According to r²SCAN, HfRhZn11 (C2/m, No. 12) has an absorption cross section per unit volume of a small sphere in water from 400 to 700 nm of 14 μm²/μm³ and an absorption cross section per unit volume of a small sphere in water from 700 to 1350 nm of 4.5 μm²/μm³.
At the r²SCAN+rVV10 level, As2La5Sb2 (Cmce, No. 64) shows a worst-axis ρ0λ of 37.1 ×10⁻¹⁶ Ω m².
According to r²SCAN, CuRuO4 (Pnc2) has a heat of formation of -0.85 eV per atom.
According to r²SCAN, BaInMgPt2 (I-4m2, No. 119) has an absorption cross section per unit volume of a small sphere in water from 400 to 700 nm of 23 μm²/μm³ and an absorption cross section per unit volume of a small sphere in water from 700 to 1350 nm of 7.2 μm²/μm³.
At the r²SCAN+rVV10 level, C10H10N2O2S (Cc, No. 9) shows a 2p orbital population per C atom (occupied states) of 2.6, a barycentre of the filled part of the C 2p band referenced to the valence band edge Ev of -5.20 eV, a 1s orbital population per H atom (occupied states) of 0.6, a barycentre of the filled part of the H 1s band referenced to the valence band edge Ev of -5.85 eV, a 2p orbital population per O atom (occupied states) of 4.3 and a barycentre of the filled part of the O 2p band referenced to the valence band edge Ev of -4.26 eV.
According to r²SCAN, Co4In9Zr11 (Cmmm, No. 65) has a 5p orbital population per In atom (occupied states) of 2.3 and an occupied In 5p band center relative to the Fermi level of -2.83 eV.
At the r²SCAN level, Hf2Pd2Zr (P4/mbm, No. 127) shows a colour parameter L* of 82, a color coordinate a* of -4, a color parameter b* of 9 and a C* of 9.
According to r²SCAN, P3Sc8SeTe4 (R-3m, No. 166) has a 3d orbital population per Sc atom (occupied states) of 1.9, an occupied Sc 3d band center relative to the Fermi level of -2.93 eV, a 3p orbital population per P atom (occupied states) of 4.1, an occupied P 3p band center relative to the Fermi level of -3.62 eV, a 5s orbital population per Te atom (occupied states) of 1.7 and an occupied Te 5s band center relative to the Fermi level of -12.29 eV.
According to r²SCAN, Hf6Fe5Rh (Immm) has a maximum integrated spin magnetization within an atomic sphere of 1.33 Bohr magnetons.
At the r²SCAN level, B2CoNb2 (Cmmm, No. 65) shows a heat of formation of -0.66 eV per atom.
At the r²SCAN level, Ga3Ni2Sc2 (C2/m, No. 12) shows a 46 component of the elastic stiffness tensor in Voigt notation of -7.0 GPa.
According to r²SCAN, Ba3Ge2MgO8 (P-3m1, No. 164) has a conduction-band effective mass of 0.41 m0.